BaSrAs4F16 in C2/m
functional: vdW-DF-cx
remark: doubtful: it includes the strain energy of another functional's geometry
energy of mixing from BaAs2F8 and SrAs2F8 in the C2/m structure: 9.537 meV/atom